{"formula": "In-Ga-Zn oxide (amorphous, 2:3:1 metal atomic ratio)", "case": "O atom (bonded to 3 In and 1 Ga; 2.49 Å from the defect) at interstitial H (charge -1; as H on metal; nearest metals In at 1.8 Å, In at 2.1 Å, Ga at 2.9 Å, In at 3.0 Å and Ga at 3.4 Å)", "xc": "DFT (r2SCAN)", "remark": "such values missed their lab check; a learned potential made the glass; usually not the lowest form at this charge", "NQCC C_Q for ¹⁷O [MHz]": -2.48, "quadrupole asymmetry parameter η": 0.51}
{"formula": "Re2C", "sg": "P6_3/mmc", "xc": "r²SCAN+SOC", "remark": "not checked against measurements", "a-axis Drude plasma energy squared [eV²]": 25.2, "(ħω_p,c)² [eV²]": 59.0}
{"formula": "bare Mo(110)", "case": "tricarbonyl(cycloheptatriene)molybdenum adsorbed on a full inhibitor layer of butanethiol (bound by BuSH → C4H9S* + ½ H2; 5.9 per nm²), 1.54 nm² cell, gas at 10 Pa", "xc": "transition-state theory on rev-vdW-DF2//r²SCAN+rVV10", "remark": "not checked against measurements; with estimated vibrations", "base-10 logarithm of the equilibrium fractional coverage of the intact adsorbate at 250 °C, without reactions": -11.0}
{"formula": "aqueous reaction of H3PO4 with Si(OH)3–NH2 (a molecular model of silicon nitride) to cleave the Si–N linkage", "case": "4 additional explicit water molecules, 1 M etchant, associative mechanism", "xc": "ωB97M-V/C-PCM//B3LYP-D4", "remark": "this method missed its lab check; the change with temperature is unreliable; ωB97M-V's Si-N barriers are far below those from measured etch rates", "log10 of the Eyring rate constant per bond (s⁻¹) at 80 °C and 1 M etchant": 10.9, "log10 of the Eyring rate constant per bond (s⁻¹) at 160 °C and 1 M etchant": 9.3}
{"formula": "interstitial N2 in amorphous In-Ga-O (In:Ga = 3:1)", "case": "vs. gas-phase N2, Fermi level set to the CB edge, site by a void, relaxed structure for q = 0: N2 molecule, r(N–In) = 2.40 Å at one end, no N–metal bond at the other", "xc": "DD-PBE0", "remark": "a learned potential made the glass; not checked against measurements; without dispersion; one site in one model; includes a lasting rearrangement of the glass", "energy required to form the defect in charge state 0 [eV]": 1.87}
{"formula": "wurtzite AlN with Mg and Hf substituting for 12.5% and 12.5% of all cations, respectively, and confined to every second (0001) plane", "case": "σ = 0, Al36Mg6Hf6N48 supercell", "xc": "r²SCAN+rVV10", "average Born effective charge of N perpendicular to the c axis [e]": -2.62, "mean Born effective charge of nitrogen parallel to the c axis [e]": -2.76}
{"formula": "interstitial N at the coincidence interface of C54 TiSi2(001) with Si-terminated 3C-SiC(111)", "case": "interfacial area of 0.59 nm² per solute, 3:7 surface-cell matching, rotated 10.7°, strains of 1.6% and 1% applied to SiC, a the shortest and c the longest lattice axis", "xc": "DFT (r2SCAN)", "remark": "not checked against measurements; an idealized interface, with no sites tried inside the SiC", "ΔEFS of an interstitial solute, bulk TiSi2 site to TiSi2 fracture surface (negative if bound) [eV]": -2.26}
{"formula": "unimolecular decomposition of the isolated RhCl(CO)3 cation to RhCl(CO)2 + CO⁺", "xc": "ωB97M-V//ωB97X-D3(BJ)", "remark": "not checked against measurements", "0 K dissociation energy [eV]": 6.57}
{"formula": "beta-silicon nitride", "sg": "P6_3/m", "case": "interstitial Pt atom (Pt_i), most stable configuration of each charge state", "xc": "DFT (r2SCAN)", "remark": "not checked against measurements", "lowest principal value of the elastic dipole tensor for q = -2, EF = E_VBM (positive = expansive) [eV]": 4.8, "second-largest principal value of the elastic dipole tensor Pij at q = -2 with the Fermi level at the valence band edge (positive sign for expansion) [eV]": 4.8, "most positive principal value of the elastic dipole tensor for charge state -2, Fermi level pinned at the VBM (positive for an expansive defect) [eV]": 13.8}
{"formula": "germanium (Ge)", "sg": "Fd-3m", "case": "slip by 1/2[1-10] on (111), on the shuffle plane, hole density nh = 2×10²⁰ /cm³ (free carriers)", "xc": "DFT (r2SCAN)", "remark": "not checked against measurements", "unstable stacking fault energy γ_usf with relaxation only normal to the slip plane [mJ/m²]": 1511, "fraction of the full slip at which the generalized stacking fault energy peaks, relaxed only along the normal": 0.5, "maximum restoring stress, relaxation along the plane normal only [GPa]": 13.04}
{"formula": "aqueous H2O2 oxidation of the Ge-Si bond in a Ge(OSiH3)3-SiH3 cluster representing SiGe with a native oxide layer", "case": "with 3 extra water molecules treated explicitly, 1 mol L⁻¹ etchant, oxidation via a multistep mechanism", "xc": "PBE0-D3(BJ)/SMD//B3LYP-D4", "remark": "this method missed its lab check", "complexation free energy at 25 °C (reactant complex minus separated reactants) [kJ mol⁻¹]": 27.7, "Gibbs energy at 25 °C of intermediate 1 (bond not yet cleaved) with respect to the infinitely separated reactants [kJ mol⁻¹]": 60.7, "ΔG(isolated reactants → transition state 2) for cleavage of the Ge–Si bond at 25 °C [kJ mol⁻¹]": 74.4, "ΔG(INT2) vs. separated reactants (bond broken, site left vacant, 25 °C) [kJ mol⁻¹]": 13.4, "Gibbs energy of the third transition state relative to the separated reactants (Ge-O forms, O-O breaks and H transfer, 25 °C) [kJ/mol]": 52.8, "Gibbs free energy of the product complex relative to the separated reactants at 25 °C [kJ mol⁻¹]": -394.2}
{"formula": "short-circuited metal-insulator-metal stack (metal: Pt(111), insulator: wurtzite GaN(0001))", "case": "sharp-interface monodomain model, 8 cation planes numbered from tail to head of P, Pt (fcc, Fm-3m) strained to the film's in-plane cell", "xc": "r²SCAN+rVV10", "remark": "not checked against measurements", "cation ⟨q_Bader⟩ in cation layer 1 [e]": 1.62, "cation ⟨q_Bader⟩ in cation layer 2 [e]": 1.62, "cation ⟨q_Bader⟩ in cation layer 3 [e]": 1.62, "cation ⟨q_Bader⟩ in cation layer 4 [e]": 1.62, "cation ⟨q_Bader⟩ in cation layer 5 [e]": 1.62, "cation ⟨q_Bader⟩ in cation layer 6 [e]": 1.62}
{"formula": "SiOCH model surface of methylated a-SiO2 (2.8 Si-CH3/nm², 1.4 OH/nm²)", "case": "bis(ethylcyclopentadienyl)ruthenium adsorbed on a full inhibitor layer of butyltrihydroxysilane (bound by Si(nBu)(OH)3 → SiC4H11O3* + H*; 2.8 per nm²), less one molecule per cell,, A = 1.45 nm² per cell", "xc": "HSE06-D3(BJ)//r²SCAN+rVV10", "remark": "not checked against measurements; one patch of a glass that a learned potential made; the slab may have a lower form", "non-dissociative adsorption energy (negative if bound) [eV]": -0.96}
{"formula": "In-Ga-Zn oxide (amorphous, 10:1:1 metal atomic ratio)", "case": "In atom (with a share of the trapped electrons; neighbours O at 2.11, 2.23, 2.25 and 2.27 Å; nearest metal In at 2.83 Å; 3.62 Å from the defect) at interstitial H (charge -1; as a hydroxyl; nearest metals Ga at 2.4 Å, In at 2.8 Å, In at 3.0 Å, In at 3.1 Å and In at 3.1 Å)", "xc": "r²SCAN ΔSCF", "remark": "not checked against measurements; a learned potential made the glass; metals trap two of the electrons, and in HSE06 such forms are almost never as stable as charge +1; includes a lasting rearrangement of the glass; without the cell's charged background, about 0.2 eV higher per unit of positive charge", "EB(In 3d) − ⟨EB(In 3d, defect-free film)⟩ [eV]": -0.14}
{"formula": "2H-MoS2", "sg": "P63/mmc", "case": "H on S's site", "xc": "r²SCAN+rVV10 with HSE06 band edges", "remark": "such peaks were too low in GaN; this method missed its lab check on levels", "photoluminescence peak energy for radiative recombination of a valence-band hole with the defect in charge state -1 [eV]": 0.74}
{"formula": "α-gallium nitride", "case": "O_i diffusion, path: the lowest for long-range travel within one plane, charge 0", "xc": "DFT (r2SCAN)", "remark": "a rival form or path lies close; not checked against measurements", "lowest principal value of the elastic dipole difference, saddle point minus orientation-averaged ground state (positive = expansive) [eV]": -9.7, "intermediate principal value of the saddle-point elastic dipole tensor relative to the orientation-averaged ground state (positive = expansive) [eV]": 2.4, "max. principal value of the migration dipole tensor, transition state minus orientational average of the ground state (> 0 for expansion) [eV]": 6.7}